Calculated properties

indium aluminum arsenide InAl2As3 (No. 9) by r²SCAN+rVV10 and r²SCAN -> strongest Raman line 182 cm-1, strongest Raman line percent of area 26, strongest Raman line efficiency 710 ×10⁻⁹ per cm per sr, total Raman efficiency 2800 ×10⁻⁹ per cm per sr, mean electronic permittivity 9.20
barium copper fluoride BaCuF5 (No. 71) by r2SCAN -> rms displacement at 298 K (Ba, a) 0.108 Å, rms displacement at 298 K (Ba, b) 0.092 Å, rms displacement at 298 K (Ba, c) 0.123 Å, rms displacement at 298 K (Cu, a) 0.096 Å, rms displacement at 298 K (Cu, b) 0.091 Å, rms displacement at 298 K (Cu, c) 0.109 Å
La3YO6 (R-3), holes by HSE06 + spin-orbit coupling (remark: The holes are so heavy that they may hop rather than move in bands, which the calculation assumes) -> Seebeck coefficient at 600 K (doping 1e+18 per cm³) 837 μV/K, Seebeck coefficient at 600 K (doping 1e+19 per cm³) 639 μV/K, Seebeck coefficient at 600 K (doping 1e+20 per cm³) 440 μV/K, Seebeck coefficient at 600 K (doping 1e+21 per cm³) 241 μV/K
norsethite barium magnesium carbonate (No. 167) by r2SCAN -> strongest infrared line 1447 cm-1, strongest infrared line's intensity 5028 km/mol, total infrared intensity 7009 km/mol, highest polar longitudinal frequency 1575 cm-1
aluminium thiophosphate (No. 23), p-type conduction by HSE06 + spin-orbit coupling -> Seebeck coefficient at 600 K (doping 1e+18 per cm³) 724 μV/K, Seebeck coefficient at 600 K (doping 1e+19 per cm³) 525 μV/K, Seebeck coefficient at 600 K (doping 1e+20 per cm³) 329 μV/K, Seebeck coefficient at 600 K (doping 1e+21 per cm³) 142 μV/K
Cu2CdGeSeS3 (No. 8), negative charge carriers (e⁻) by r²SCAN + spin-orbit coupling (remark: The undoped crystal's own electrons and holes change the coefficient by 10 μV/K or more up to 10¹⁸ per cm³ at 900 K, and the second set's often at heavier doping and lower temperature too. Those values hang on the gap, and on giving electrons and holes the same relaxation time. r2SCAN usually makes a gap too narrow. HSE06 gives these bands a gap of 1.40 eV) -> highest power factor over relaxation time (with a coefficient of at least 100 microvolt per K, 300 K) 1.3 ×10¹⁰ W/(m K² s), highest power factor over relaxation time (with a coefficient of at least 100 microvolt per K, 600 K) 3.7 ×10¹⁰ W/(m K² s), highest power factor over relaxation time (with a coefficient of at least 100 microvolt per K, 900 K) 15 ×10¹⁰ W/(m K² s)
CaGeF6 (No. 148) by r2SCAN -> mean phonon frequency (Ca) 229 cm-1, mean phonon frequency (Ge) 315 cm-1, mean phonon frequency (F) 320 cm-1
full-Heusler Fe2NbAl (Fm-3m) by r2SCAN -> rms displacement along one axis at 0 K (Fe) 0.036 Å, rms displacement along one axis at 0 K (Nb) 0.030 Å, rms displacement along one axis at 0 K (Al) 0.045 Å